wurtzite AlN in P63mc, Zr on Al's site next to a vacancy of N, charge -1, spin 1/2, about Cs symmetry, nucleus: N with 4 Al at 1.88 to 1.92 Å, 4.12 Å from the atom with the most spin, mean of 2 alike; r2SCAN on HSE06 geometries (remark: in a test radical the isotropic part was over 25% off the all-electron value); ¹⁴N isotropic hyperfine coupling constant: 3.56 MHz; ¹⁴N dipolar HFCC A_dip (A∥ = A_iso + 2A_dip): 0.64 MHz